Simulation summary

| Crystal | Symmetry | System | Theory | Density of states within about 0.2 eV of the Fermi energy [states/eV per atom] |
|---|---|---|---|---|
| Li2Sn2C3 | R3m, #160 | at 6 GPa | DFT (PBE) | 0.309 |
| Na2GeSnO4 | P-6m2, #187 | - | PBE+D3(BJ) | 0.036 |